First-principles data

gas-phase Rh(CO)2 fragmentation yielding Rh(CO) and CO / r2SCAN-D4//ωB97X-D3(BJ) (remark: not checked against measurements) / bond dissociation energy D_0 1.92 eV
the gas-phase dissociation NiHBr → NiBr + H / B2GP-PLYP-D3(BJ)//ωB97X-D3(BJ) (remark: not checked against measurements) / bond dissociation energy D_0 1.78 eV
gas-phase dissociation Hf(OMe)4(AsH3) → Hf(OMe)4 + AsH3 / B2GP-PLYP-D3(BJ)//ωB97X-D3(BJ) (remark: not checked against measurements) / bond dissociation energy D_0 0.17 eV
gas-phase dissociation Al(NMe3) → Al + NMe3 / CCSD(T)//ωB97X-D3(BJ) (remark: not checked against measurements) / bond dissociation energy D_0 0.66 eV
gas-phase Ta(OH)2 fragmentation yielding Ta(OH) and OH / B2GP-PLYP-D3(BJ)//ωB97X-D3(BJ) (remark: not checked against measurements; a ground state's spin is unsure; spin-contaminated) / bond dissociation energy D_0 5.95 eV
the gas-phase dissociation RuOI → RuO + I / r2SCAN-D4//ωB97X-D3(BJ) (remark: not checked against measurements; a ground state's spin is unsure) / bond dissociation energy D_0 2.62 eV
the gas-phase dissociation Ta(NtBu)(NEt2) → Ta(NtBu) + NEt2 / ωB97M-V//ωB97X-D3(BJ) (remark: not checked against measurements) / bond dissociation energy D_0 3.67 eV
gas-phase ZnHF fragmenting into ZnH and atomic fluorine / B2GP-PLYP-D3(BJ)//ωB97X-D3(BJ) (remark: not checked against measurements) / bond dissociation energy D_0 5.46 eV
gas-phase GaI2 fragmenting into GaI and atomic iodine / B2GP-PLYP-D3(BJ)//ωB97X-D3(BJ) (remark: not checked against measurements) / bond dissociation energy D_0 1.10 eV
gas-phase OsS3 fragmenting into OsS2 and atomic sulfur / r2SCAN-D4//ωB97X-D3(BJ) (remark: not checked against measurements) / bond dissociation energy D_0 5.07 eV
the gas-phase dissociation InMe2(NMe2) → InMe(NMe2) + CH3 / r2SCAN-D4//ωB97X-D3(BJ) (remark: not checked against measurements) / bond dissociation energy D_0 2.44 eV
gas-phase dissociation PCl2(OiPr) → PCl(OiPr) + Cl / B2GP-PLYP-D3(BJ)//ωB97X-D3(BJ) (remark: not checked against measurements) / bond dissociation energy D_0 3.50 eV